Computed values

formula	space group	case	method	remark	result
InTeS$_2$	R$\bar{3}$m	(11$\bar{2}$0)-oriented surface, 5.7 Å slab	DFT (PBEsol)	doubtful: the k-mesh, or the interpolation on it, may be too coarse	N(E) within ~0.2 eV of E$_F$ 0.295 states/eV per atom
Hf$_4$ZnN$_2$	P2$_1$/m	-	r2SCAN+D3(BJ)	-	N(E) within ~0.4 eV of E$_F$ 0.292 states/eV per atom
YScCTe	P6$_3$mc	-	DFT (r2SCAN)	-	theoretical electronic band gap 0.00 eV
Ba$_2$MgZnGe$_2$	C2/m	-	SevenNet-0 (machine-learned potential)	-	polycrystalline shear modulus in the Voigt-Reuss-Hill approximation 12.54 GPa; Young's modulus (Voigt–Reuss–Hill average) 33.45 GPa; max. Γ phonon freq. (computed cell) 220.5 1/cm; mixing enthalpy with respect to P63/mmc BaZnGe and P63/mmc BaMgGe 3.627 meV atom⁻¹; ν$_H$ 0.334; longitudinal sound speed in the polycrystalline material 3.272 km s⁻¹
CaAlSi	I4$_1$md	(100)-oriented surface, 4.2 Å slab	DFT (LDA)	doubtful: it includes the strain energy of another functional's geometry	surface energy σ 1.02 J/m2
In$_7$GaP$_6$As$_2$	Pm	neutral As monovacancy (V$_{\mathrm{As}}$) (next to 2 Ga and 2 In), 32-atom supercell, referenced to the pure elements	hybrid DFT (HSE06)	doubtful: it includes the strain energy of another functional's geometry	energy of formation 3.06 eV
RuRh$_4$	C2/m	neutral Rh monovacancy (V$_{\mathrm{Rh}}$), rhodium-rich, 30 atoms/cell	MACE-MPA-0 (machine-learned potential)	-	energy of formation 1.98 eV
SrGeF6	Fm-3m	(001) surface, 12.6 Å film	DFT (PBEsol)	-	electron affinity χ 2.96 eV
MgCd$_4$Se$_2$Te$_3$	R3m	-	DFT (PBEsol)	-	mean atomic volume 31.5 Å^3/atom
Cu$_2$CdSiSe$_4$	Aem2	-	DFT (PBEsol)	-	formation enthalpy -0.27 eV/atom
Hf$_2$CuAs$_4$	P$\bar{4}$m2	-	DFT (PBEsol)	-	N(E) within ~0.4 eV of E$_F$ 0.238 states/eV per atom
Co3Ni	R-3m	(11-20) surface, 4.9 Å film	vdW-DF-C09	-	N(E) within ~0.2 eV of E$_F$ 1.220 states/eV per atom; DOS spin polarization near E$_F$ -74.91 %; highest spin moment of any atom 1.837 μ_B
Sc$_3$GaO	P6$_3$/mmc	-	DFT (LDA)	-	theoretical electronic band gap 0.00 eV
Zn$_2$SnSe$_2$S$_2$	P2	-	SOGGA11	-	formation enthalpy -0.43 eV/atom
Pb4SSe2Te	P2/m	neutral Te-on-Pb antisite (next to 1 S, 3 Se and 2 Te), 32-atom cell, from the pure elements	DFT (PBEsol)	-	energy of formation 1.62 eV
α-molybdenum diboride	P6/mmm	Se dopant on a B site (Se$_{\mathrm{B}}$), x_Se = 2.78%	hybrid DFT (HSE06)	-	N(E) within ~0.4 eV of E$_F$ 0.334 states/eV per atom
Sc2InAlN4	P4mm	-	PET-OMat-S (machine-learned potential)	without LO-TO splitting	highest phonon wavenumber at q = 0 (without LO–TO splitting) 725 1/cm
hafnium disulphide	Fd$\bar{3}$m	-	DFT (PBEsol)	-	mean atomic volume 22.2 Å^3/atom
Sc$_8$RuCu$_2$	P$\bar{1}$	neutral Sc interstitial (Sc$_{\mathrm{i}}$), 33-atom supercell, referenced to the pure elements	BEEF-vdW	doubtful: it includes the strain energy of another functional's geometry	energy of formation 2.56 eV
Cu2CdSiS4	Pmn21	Sb substituting for Cd, 1 in 4	r2SCAN+D4	-	total spin magnetic moment of the cell 1 μ_B; highest spin moment of any atom 0.283 μ_B
PdHg	P2$_1$3	(110)-oriented surface, 11.0 Å slab	HSE12	-	theoretical electronic band gap 0.00 eV
δ-Pd2Al3	P-3m1	(10-10) surface, 18.2 Å film	DFT (PBEsol)	-	N(E) within ~0.2 eV of E$_F$ 0.292 states/eV per atom
α-nickel(II) molybdate	-	Ga dopant on a Ni site (Ga$_{\mathrm{Ni}}$) (site 1 of 2), 1 in every 4 substituted	TASK	-	total spin magnetic moment of the cell 4.986 μ_B; highest spin moment of any atom 1.662 μ_B
Sn$_2$Ge$_2$Si$_3$	Cm	Ga dopant on a Si site (Ga$_{\mathrm{Si}}$) (site 4 of 6), 1 in every 18 substituted	DFT (r2SCAN)	-	a-axis length 7.147 Å; b-axis lattice constant 4.125 Å; c 23.75 Å; mean distance between the dopant and its 4 nearest neighbours 2.483 Å; relative change in volume per atom 0.148 %